First-principles data

| compound | case | method | remark | result |
|---|---|---|---|---|
| amorphous 3:2:1 indium-gallium-zinc oxide | Zn atom (bonded to 5 O; 3.85 Å from the defect) at interstitial H (charge -1; as H on metal; nearest metals Zn at 1.6 Å, In at 1.9 Å, In at 2.8 Å, Ga at 3.1 Å and In at 3.4 Å) | HSE06 on r²SCAN geometries | such values missed their lab check; a learned potential made the glass; usually not the lowest form at this charge; includes a lasting rearrangement of the glass | QCC C_Q for Zn-67 -12.1 MHz |
| amorphous ternary oxide containing gallium and zinc in a mole ratio of 2 to 1 | Zn atom (with a share of the trapped electrons; neighbours O at 1.96, 2.00 and 2.05 Å; nearest metal Ga at 2.49 Å; 1.58 Å from the defect) at an O vacancy (charge 0; the missing O was bonded to 2 Ga and 1 Zn; nearest metals Ga at 1.5 Å, Ga at 1.6 Å, Zn at 1.6 Å, Zn at 3.7 Å and Ga at 3.8 Å) | r²SCAN | such values missed their lab check; a learned potential made the glass | QCC C_Q for Zn-67 -7.1 MHz; EFG tensor asymmetry 0.42 |
| amorphous In-Ga-Zn oxide (In:Ga:Zn = 1:1:2) | Zn atom (bonded to 4 O; 3.70 Å from the defect) at an O vacancy (charge 0; the missing O was bonded to 2 In, 1 Ga and 1 Zn; nearest metals Ga at 1.6 Å, In at 1.9 Å, Zn at 2.3 Å, In at 2.7 Å and Ga at 3.0 Å) | r²SCAN | such values missed their lab check; a learned potential made the glass; includes a lasting rearrangement of the glass | QCC C_Q for Zn-67 -15.3 MHz; EFG tensor asymmetry 0.42 |
| amorphous ternary oxide containing indium and zinc in a mole ratio of 1 to 1 | Zn atom (bonded to 3 O and 1 H; to 4 O without the defect; 1.77 Å from the defect) at an O vacancy holding one H (charge -1; as H on metal; the missing O was bonded to 1 In and 2 Zn; nearest metals Zn at 1.7 Å, In at 1.9 Å, Zn at 2.0 Å, Zn at 3.1 Å and Zn at 3.4 Å) | LAK on r²SCAN geometries | such values missed their lab check; a learned potential made the glass; it may ionize in a larger cell; metals trap two of the electrons, and in HSE06 such forms are almost never as stable as charge +1 | QCC C_Q for Zn-67 -20.4 MHz |
| amorphous In-Ga-Zn oxide (In:Ga:Zn = 2:3:1) | Zn atom (with a share of the trapped electrons; neighbours O at 1.90, 1.96 and 2.08 Å; nearest metal Zn at 2.62 Å; 3.04 Å from the defect) at interstitial H (charge -1; as a hydroxyl; nearest metals Ga at 2.3 Å, In at 2.8 Å, In at 2.8 Å, In at 2.9 Å and Ga at 2.9 Å) | LAK on r²SCAN geometries | such values missed their lab check; a learned potential made the glass; metals trap two of the electrons, and in HSE06 such forms are almost never as stable as charge +1; includes a lasting rearrangement of the glass | QCC C_Q for Zn-67 -16.3 MHz; EFG tensor asymmetry 0.81 |
| amorphous 2:1:3 indium-gallium-zinc oxide | Zn atom (bonded to 5 O; to 4 O without the defect; 2.71 Å from the defect) at interstitial H (charge +1; as a hydroxyl; nearest metals In at 2.4 Å, Zn at 2.4 Å, Zn at 2.5 Å, Zn at 2.6 Å and Zn at 2.7 Å) | HSE06 on r²SCAN geometries | such values missed their lab check; a learned potential made the glass | QCC C_Q for Zn-67 -26.3 MHz |
| amorphous ternary oxide containing gallium and zinc in a mole ratio of 1 to 5 | Zn atom (bonded to 4 O; 3.46 Å from the defect) at an O vacancy (charge 0; the missing O was bonded to 1 Ga and 3 Zn; nearest metals Zn at 1.4 Å, Zn at 1.8 Å, Zn at 1.9 Å, Ga at 3.0 Å and Zn at 3.4 Å) | r²SCAN | such values missed their lab check; a learned potential made the glass; includes a lasting rearrangement of the glass | QCC C_Q for Zn-67 20.8 MHz; EFG tensor asymmetry 0.79 |
| amorphous 1:3:2 indium-gallium-zinc oxide | Zn atom (bonded to 5 O at 2.03 to 2.19 Å), defect-free, quenched sample 8 | HSE06 on r²SCAN geometries | such values missed their lab check; a learned potential made the glass | QCC C_Q for Zn-67 28.2 MHz |
| amorphous In-Ga-Zn oxide (In:Ga:Zn = 5:1:6) | Zn atom (bonded to 5 O; 3.65 Å from the defect) at interstitial H (charge -1; as H on metal; nearest metals Zn at 1.7 Å, Zn at 1.8 Å, Zn at 2.9 Å, Zn at 2.9 Å and In at 3.1 Å) | LAK on r²SCAN geometries | such values missed their lab check; a learned potential made the glass; usually not the lowest form at this charge; the sign means little, as η is near 1 | QCC C_Q for Zn-67 22.8 MHz |
| amorphous 1:3:6 indium-gallium-zinc oxide | Zn atom (bonded to 4 O at 1.89 to 2.03 Å), defect-free, quenched sample 6 | HSE06 on r²SCAN geometries | such values missed their lab check; a learned potential made the glass | QCC C_Q for Zn-67 20.7 MHz |
| amorphous In-Zn oxide (In:Zn = 1:3) | Zn atom (bonded to 4 O; 2.75 Å from the defect) (the higher in coupling of 2 such) at interstitial H (charge -1; as a hydroxyl; nearest metals Zn at 2.4 Å, Zn at 2.4 Å, Zn at 2.7 Å, Zn at 2.8 Å and Zn at 2.9 Å) | HSE06 on r²SCAN geometries | such values missed their lab check; a learned potential made the glass; it may ionize in a larger cell; metals trap two of the electrons, and in HSE06 such forms are almost never as stable as charge +1; includes a lasting rearrangement of the glass | QCC C_Q for Zn-67 30.5 MHz |
| amorphous 4:2:3 indium-gallium-zinc oxide | Zn atom (neighbours O at 1.93, 2.03, 2.31 and 2.31 Å; H at 1.61 Å; nearest metal In at 3.16 Å; 1.61 Å from the defect) at an O vacancy with one H 3.5 Å away (charge -1; as H on metal; the missing O was bonded to 3 In and 1 Zn; the metals nearest to the vacant site are In at 1.9 Å, In at 2.2 Å, In at 2.2 Å, In at 2.4 Å and Zn at 2.9 Å) | HSE06 on r²SCAN geometries | such values missed their lab check; a learned potential made the glass; it may ionize in a larger cell; metals trap two of the electrons, and in HSE06 such forms are almost never as stable as charge +1 | QCC C_Q for Zn-67 26.4 MHz; EFG tensor asymmetry 0.23 |
| amorphous 3:1:1 indium-gallium-zinc oxide | Zn atom (bonded to 4 O; to 5 O without the defect; 2.53 Å from the defect) at an O vacancy with one H 3.4 Å away (charge -1; as H on metal; the missing O was bonded to 2 In, 1 Ga and 1 Zn; the metals nearest to the vacant site are In at 1.9 Å, In at 1.9 Å, In at 2.5 Å, Zn at 2.5 Å and Ga at 3.3 Å) | r²SCAN | such values missed their lab check; a learned potential made the glass; metals trap two of the electrons, and in HSE06 such forms are almost never as stable as charge +1 | QCC C_Q for Zn-67 33.7 MHz; EFG tensor asymmetry 0.37 |
| amorphous 2:1:1 indium-gallium-zinc oxide | Zn atom (bonded to 4 O; 3.91 Å from the defect) at an O vacancy (charge 0; the missing O was bonded to 1 In and 2 Ga; nearest metals In at 1.6 Å, Ga at 1.7 Å, Ga at 2.2 Å, Zn at 3.4 Å and Zn at 3.5 Å) | HSE06 on r²SCAN geometries | such values missed their lab check; a learned potential made the glass | QCC C_Q for Zn-67 -19.8 MHz |
| amorphous ternary oxide containing indium and zinc in a mole ratio of 1 to 2 | Zn atom (bonded to 3 O; to 4 O without the defect; 2.49 Å from the defect) at an O vacancy holding one H (charge +1; as H on metal; the missing O was bonded to 5 Zn; nearest metals Zn at 1.9 Å, Zn at 2.0 Å, Zn at 2.1 Å, Zn at 2.4 Å and Zn at 2.5 Å) | r²SCAN | such values missed their lab check; a learned potential made the glass | QCC C_Q for Zn-67 53.8 MHz; EFG tensor asymmetry 0.43 |
| InGaZnO$_{4}$ in the amorphous phase | Zn atom (bonded to 4 O; 3.56 Å from the defect) at interstitial H (charge -1; as H on metal; nearest metals Ga at 1.7 Å, Zn at 1.7 Å, Zn at 2.7 Å, Ga at 3.3 Å and Ga at 3.3 Å) | HSE06 on r²SCAN geometries | such values missed their lab check; a learned potential made the glass; usually not the lowest form at this charge; includes a lasting rearrangement of the glass | QCC C_Q for Zn-67 -24.9 MHz |
| amorphous ternary oxide containing gallium and zinc in a mole ratio of 1 to 1 | Zn atom (bonded to 4 O; 2.75 Å from the defect) at interstitial H (charge +1; as a hydroxyl; nearest metals Zn at 2.4 Å, Zn at 2.4 Å, Zn at 2.6 Å, Ga at 2.7 Å and Zn at 2.7 Å) | r²SCAN | such values missed their lab check; a learned potential made the glass; includes a lasting rearrangement of the glass | QCC C_Q for Zn-67 -15.2 MHz; EFG tensor asymmetry 0.35 |
| amorphous ternary oxide containing gallium and zinc in a mole ratio of 1 to 2 | Zn atom (bonded to 4 O at 1.87 to 2.20 Å), defect-free, quenched sample 6 | r²SCAN | such values missed their lab check; a learned potential made the glass; the sign means little, as η is near 1 | QCC C_Q for Zn-67 -40.0 MHz; EFG tensor asymmetry 0.90 |
| amorphous ternary oxide containing indium and zinc in a mole ratio of 1 to 5 | Zn atom (bonded to 4 O at 1.91 to 2.03 Å) (the 3rd highest in coupling of 3 such), defect-free, quenched sample 4 | HSE06 on r²SCAN geometries | such values missed their lab check; a learned potential made the glass | QCC C_Q for Zn-67 -19.9 MHz |
| amorphous 1:2:1 indium-gallium-zinc oxide | Zn atom (bonded to 5 O; 2.76 Å from the defect) at interstitial H (charge -1; as a hydroxyl; nearest metals In at 2.5 Å, Zn at 2.6 Å, In at 2.7 Å, In at 2.7 Å and Zn at 2.8 Å) | HSE06 on r²SCAN geometries | such values missed their lab check; a learned potential made the glass; it may ionize in a larger cell; metals trap two of the electrons, and in HSE06 such forms are almost never as stable as charge +1; includes a lasting rearrangement of the glass | QCC C_Q for Zn-67 27.7 MHz |
| amorphous ternary oxide containing gallium and zinc in a mole ratio of 5 to 1 | Zn atom (neighbours O at 1.88, 1.95, 2.00 and 2.07 Å; nearest metal Ga at 2.98 Å; 2.33 Å from the defect) at interstitial H (charge +1; as a hydroxyl; nearest metals Ga at 2.3 Å, Zn at 2.3 Å, Ga at 2.6 Å, Ga at 2.7 Å and Ga at 2.8 Å) | r²SCAN | such values missed their lab check; a learned potential made the glass; includes a lasting rearrangement of the glass | QCC C_Q for Zn-67 25.2 MHz; EFG tensor asymmetry 0.62 |
| amorphous In-Ga-Zn oxide (In:Ga:Zn = 3:1:2) | Zn atom (neighbours O at 1.97, 2.00, 2.04, 2.11 and 2.13 Å; nearest metal In at 3.10 Å; 2.47 Å from the defect) at interstitial H (charge +1; as a hydroxyl; nearest metals Zn at 2.3 Å, Zn at 2.5 Å, Zn at 2.8 Å, Ga at 3.1 Å and Zn at 3.1 Å) | HSE06 on r²SCAN geometries | such values missed their lab check; a learned potential made the glass | QCC C_Q for Zn-67 22.9 MHz; EFG tensor asymmetry 0.49 |
| amorphous 1:1:4 indium-gallium-zinc oxide | Zn atom (bonded to 4 O; 3.36 Å from the defect) at an O vacancy (charge 0; the missing O was bonded to 1 Ga and 2 Zn; nearest metals Ga at 1.5 Å, Zn at 1.7 Å, Zn at 2.2 Å, Zn at 3.1 Å and Zn at 3.2 Å) | r²SCAN | such values missed their lab check; a learned potential made the glass | QCC C_Q for Zn-67 13.0 MHz; EFG tensor asymmetry 0.89 |
| amorphous In-Ga-Zn oxide (In:Ga:Zn = 2:1:2) | Zn atom (bonded to 5 O; 3.67 Å from the defect) at an O vacancy (charge +2; the missing O was bonded to 2 In, 1 Ga and 1 Zn; nearest metals Zn at 2.0 Å, Ga at 2.5 Å, In at 2.6 Å, In at 2.7 Å and Ga at 2.8 Å) | r²SCAN | such values missed their lab check; a learned potential made the glass | QCC C_Q for Zn-67 21.8 MHz; EFG tensor asymmetry 0.48 |